- YSiHBrF<sub>3</sub> (P2/m, monoclinic): HSE06 hybrid DFT computed band gap 3.20 eV
- CsZnP (Cmcm, orthorhombic): HSE06 hybrid DFT computed band gap 1.59 eV
- SmHgW<sub>2</sub>O<sub>8</sub> (P-1, triclinic): HSE06 hybrid DFT (remark: 4f levels left out) computed band gap 3.83 eV
- InSnS<sub>2</sub> (P4/mmm, tetragonal): r2SCAN+rVV10 computed band gap 0.00 eV
- RbBeP (P6<sub>3</sub>/mmc, hexagonal): HSE06 hybrid DFT computed band gap 1.54 eV
- OsSi (osmium monosilicide) (F-43m, cubic): HSE06+D3 computed band gap 0.16 eV [experiment: OsSi (cubic FeSi type, P213): band gap 0.34 eV (300 K)]
- KBa<sub>3</sub>Mn<sub>6</sub>Ga<sub>2</sub>As<sub>8</sub> (P-3m1, trigonal): r2SCAN meta-GGA computed band gap 0.00 eV
- ZnInNS (P3m1, trigonal): HSE06 hybrid DFT computed band gap 1.03 eV